hybrid DFT (HSE06) gives C on B's site next to C on N's site in h-BN [P63/mmc] (at the measured lattice, charge -1, spin 1/2, about C2v symmetry, nucleus: B with 3 N at 1.44 to 1.46 Å, 4.35 Å from the atom with the most spin) a quadrupole coupling eQVzz/h of ¹¹B of 3.58 MHz, a field-gradient asymmetry η of 0.12, a net spin on the atom (in its Voronoi cell) of 0.016 electrons, a net s spin on the atom (in its PAW sphere) of 0.001 electrons and a net p spin on the atom (in its PAW sphere) of 0.009 electrons.

r2SCAN on HSE06 geometries gives the Mg_Si–B_Si pair in 4H-carborundum [P63mc, no. 186] (4H polytype, charge -2, spin 1/2, on the quasi-cubic site of Si and the quasi-cubic site of Si, about C1 symmetry, nucleus: B with 4 C at 1.67 to 1.78 Å, part of the defect, 1.67 Å from the atom with the most spin) a quadrupole coupling eQVzz/h of ¹¹B of -0.53 MHz and a net spin on the atom (in its Voronoi cell) of -0.010 electrons.